DFT results

r²SCAN+rVV10 gives a polar tetragonal (P4mm) PbTiO3(001) slab between the (001) faces of two short-circuited vanadium electrodes (monodomain ferroelectric of 17 cation planes with PbO terminations, bcc vanadium epitaxially strained to it, atomically sharp interfaces) (remark: the same calculation in HSE06 missed its lab check; the electrode is strained by up to 7.9%; carriers spilled into the film in r2SCAN+rVV10, so barriers and fields reflect a pinned band edge, not the interface) an n-type SBH (polarization away from the interface) of -0.01 eV, a conduction-band offset from the electrode Fermi level (P toward the interface) of 0.09 eV, a hole barrier height for polarization directed away from the interface of 2.07 eV and a hole injection barrier at the electrode to which the polarization points of 1.97 eV. PBEsol on r²SCAN+rVV10 geometries gives a polar tetragonal (P4mm) PbTiO3(001) slab between the (001) faces of two short-circuited silver electrodes (17 cation planes thick, ending in PbO, fcc Ag strained to fit the film, abrupt single-domain model) (remark: the same calculation in HSE06 missed its lab check; the electrode is strained by up to 5.0%; sensitive to the k-mesh; a band edge is near the Fermi level in r2SCAN+rVV10, so carriers may spill into the film) an n-type SBH (polarization away from the interface) of 1.35 eV, a conduction-band offset from the electrode Fermi level (P toward the interface) of 0.03 eV, a hole barrier height for polarization directed away from the interface of 0.27 eV and a hole injection barrier at the electrode to which the polarization points of 1.59 eV. TASK on r²SCAN+rVV10 geometries predicts that the Ru/o-Hf0.5Zr0.5O2/Ru stack in short circuit ((111)-oriented Pca2_1 film, (0001)-oriented metal) (6 cation planes thick, ordered alloy, hcp Ru strained to fit the film, abrupt single-domain model, polarization counted from cubic fluorite, with Nb in place of all the outermost cations and 1/2 O added for each outermost cation at its top interface, polarized away from the top interface) (remark: the same calculation in HSE06 missed its lab check) has an n-type SBH (polarization away from the interface) of 1.64 eV, a conduction-band offset from the electrode Fermi level (P toward the interface) of 2.41 eV, a hole barrier height for polarization directed away from the interface of 3.66 eV and a hole injection barrier at the electrode to which the polarization points of 2.89 eV. TASK on r²SCAN+rVV10 geometries gives a shorted capacitor of tetragonal (P4mm) KNbO3 (001) between TiC(001) electrodes (16 cation planes thick, ending in NbO2 below and KO above, rock-salt TiC strained to fit the film, abrupt single-domain model, polarized toward the top interface) (remark: the same calculation in HSE06 missed its lab check; the electrode is strained by up to 8.1%; sensitive to the k-mesh; carriers spilled into the film in r2SCAN+rVV10, so barriers and fields reflect a pinned band edge, not the interface) an n-type SBH (polarization away from the interface) of 0.18 eV, a conduction-band offset from the electrode Fermi level (P toward the interface) of -0.55 eV, a hole barrier height for polarization directed away from the interface of 2.25 eV and a hole injection barrier at the electrode to which the polarization points of 2.99 eV.